DFT results

tBuNH2 adsorbed on bare CoSi2(111), ending in a Si-Co-Si trilayer, intact molecule, surface coverage 0.91 nm^-2 by vdW-DF2 -> minimum N-Si distance between adsorbate N and surface Si 2.12 Å
NH₃ surface species on NiSi(010) with Ni and Si in the outermost layer (axis lengths b < a < c) by rev-vdW-DF2 -> nearest surface Si distance from adsorbate N 1.97 Å, longest nitrogen-hydrogen bond length in the adsorbate 1.04 Å
CH₃NH surface species on C54-TiSi₂(131) with Si and Ti in the outermost layer (axis lengths a < b < c) by rev-vdW-DF2 -> nearest surface Si distance from adsorbate N 1.87 Å, nearest surface Ti distance from adsorbate N 2.21 Å, r(C–H) within the adsorbate 1.10 Å, r(C–N) within the adsorbate 1.48 Å, r(N–H) within the adsorbate 1.03 Å